Computed values

1. Zn2SnHgTe4 [C2/m, No. 12]: r2SCAN (remark: without LO-TO splitting) highest-frequency Γ mode without LO–TO splitting 143 cm-1
2. chalcopyrite SnCdP2: B1WC calculated energy gap 1.1 eV; vs expt.: band gap = 1.17 eV (chalcopyrite)